First-principles data

crystal & system & theory & remark & result \\
\hline
Si(111) terminated with one F per outermost Si atom & etch step (*Si)3Si• + CH2F2(g) → (*Si)3SiF + CH2F(g) (the dangling bond taking F from CH2F2), surface unit cell of 1.15 nm² & HSE06-D3(BJ)//r2SCAN+rVV10 & not checked against measurements & E$_{ads}$ of the reactant prior to reaction (more negative = stronger binding) -0.22 eV; energy of the separated products relative to the separated reactants -0.38 eV; energy change from the separated reactants to the products as adsorbed, desorption not included -0.48 eV; E$_{des}$ of the gaseous product 0.10 eV \\
hydroxylated (0001) surface of α-quartz SiO$_{2}$ with 9.7 geminal silanol groups nm⁻² & etch step (*O)2Si(OH)2 + HF(g) → (*O)2SiF(OH) + H2O(g) (HF replacing OH), surface unit cell of 1.44 nm² & rev-vdW-DF2//r2SCAN+rVV10 & not checked against measurements & E$_{ads}$ of the reactant prior to reaction (more negative = stronger binding) -0.55 eV; energy of the separated products relative to the separated reactants 0.02 eV; ΔE (separated reactants → separated products, best site) -0.07 eV; energy change from the separated reactants to the products as adsorbed, desorption not included -0.51 eV; E$_{des}$ of the gaseous product 0.53 eV \\